Calculated properties

Task: estimate the optB88-vdW result for an orthorhombic Sc3NiZn2(010) slab in Cmmm (t_film = 6.9 Å).
Answer: density of states within about 0.2 eV of the Fermi level 1.242 states/eV per atom